First-principles data

formula	case	theory	remark	electric quadrupole interaction constant C_Q(⁶⁷Zn) [MHz]	η (EFG)
a-InGaZnO4 (low density, 5.53 g/cc)	Zn atom (bonded to 5 O; 2.40 Å from the defect) at interstitial H (charge +1; as a hydroxyl; nearest metals Zn at 2.4 Å, Ga at 2.6 Å, Ga at 2.6 Å, In at 3.1 Å and Zn at 3.2 Å)	r²SCAN	such values missed their lab check; a learned potential made the glass	-18.8	0.58